CuInS2 with 10^19 magnesium dopant atoms per cubic centimetre, synthesized at 850 °C with the anion share set to 1 and the copper share to 1; VASP (PBEsol); log₁₀ of the free-hole density nh in cm⁻³ 20.62; log10 of the number of compensating elementary charges per cm³ 18.16; solid solubility as log10(atoms/cm³) 20.46; chemical potential excess over saturation -0.343 eV
Li2PdCl6 (C2/m); r²SCAN+rVV10; density 2.96 g/cc; formation energy with respect to competing phases -50 meV per atom; cohesive energy (E_coh) 3.04 eV atom⁻¹